trigonal CsNaMoCl$_{6}$ in P312, trigonal, +2.4% biaxial (0001) strain at constant perpendicular cell length
functional: GGA-PBEsol
magnetic moment: 0.2 μ_B/atom

Fe9Ge in C2/m
functional: GGA-PBEsol
magnetic moment: 1.9 μ_B/atom

tetragonal Fe$_{7}$Ga in I4/mmm, tetragonal
functional: PBEsol+SOC
magnetic moment: 2.0 μ_B/atom

tetrataenite (NiFe), +3% uniaxial strain parallel to [100]
functional: WC
magnetic moment: 1.6 μ_B/atom
experiment: unstrained Fe0.5Ni0.5 (alloy, Fm-3m): saturation moment per atom 1.56 μB (single crystal, 300 K, disordered, volume magnetization)

MnAl2 in P4/mmm
functional: GGA-PBEsol
magnetic moment: 0.4 μ_B/atom

tetragonal Pt$_{8}$Co$_{2}$ZnHg in I4/mmm, tetragonal
functional: r2SCAN meta-GGA
magnetic moment: 0.5 μ_B/atom

tetragonal SrMn$_{2}$Bi$_{2}$ in I4/mmm, tetragonal, 0.5 GPa
functional: SOGGA
magnetic moment: 0.0 μ_B/atom

tetragonal SrCr$_{2}$C$_{2}$ in I4/mmm, tetragonal, biaxial ε$_{∥}$ = +0.5%, (001) plane
functional: r2SCAN+rVV10
magnetic moment: 0.8 μ_B/atom

orthorhombic CoMo$_{3}$ in Immm, orthorhombic
functional: HISS
magnetic moment: 0.6 μ_B/atom

trigonal V$_{6}$GeSn$_{5}$ in P3m1, trigonal
functional: r2SCAN+rVV10
remark: doubtful: the run may have ended in a false, metastable or unconverged electronic or spin state
magnetic moment: 0.4 μ_B/atom

monoclinic Fe$_{4}$CoNiB$_{4}$ in C2/m, monoclinic
functional: r2SCAN meta-GGA
magnetic moment: 1.2 μ_B/atom

rhombohedral PtNi in R$\bar{3}$m, rhombohedral
functional: r2SCAN meta-GGA
magnetic moment: 0.6 μ_B/atom
experiment: PtNi (disordered, Fm-3m): saturation moment per atom 0.25 μB (disordered, vibrating sample magnetometer)

monoclinic MoFe$_{5}$ in C2/m, monoclinic
functional: r2SCAN meta-GGA
remark: doubtful
magnetic moment: 1.9 μ_B/atom

rhombohedral SbCrF$_{6}$ in R$\bar{3}$, rhombohedral
functional: r2SCAN+rVV10
magnetic moment: 0.4 μ_B/atom

cubic MnRhPtAl in F$\bar{4}$3m, cubic, lattice parameters set to MnCoPtAl values
functional: WC
magnetic moment: 1.1 μ_B/atom

hexagonal AuCrO$_{2}$ in P6$_{3}$/mmc, hexagonal
functional: GGA-PBEsol
remark: not the ground state
magnetic moment: 0.8 μ_B/atom